First-principles data

PBE run on tausonite (SrTiO3), +2.4% uniaxial strain along [110] finished: harmonic average of the effective mass of holes over crystal directions = 1.261 mₑ, strain energy per atom = 5.618 meV per atom, σ (uniaxial, tension positive) = 6.252 GPa
PBEsol run on NiRu (R-3m) finished: mass density = 11.02 g cm⁻³, mean distance to the closest neighbouring atom = 2.556 Å, unit-cell edge length a = 2.589 Å, lattice parameter c = 12.44 Å, ⟨d_NN⟩ (Ru site, 12-fold coordination) = 2.572 Å